First-principles data

Zr3Ge4 in Cmcm, +1% biaxial strain in the (100) plane; r2SCAN; density of states within about 0.4 eV of the Fermi level: 0.397 states/eV per atom; energy relative to the unstrained cell: 2.290 meV/atom; mean in-plane stress, positive in tension: 1.992 GPa
Au8Ba2Bi3As in Pm; vdW-DF3-opt2; density of states within about 0.4 eV of the Fermi level: 0.314 states/eV per atom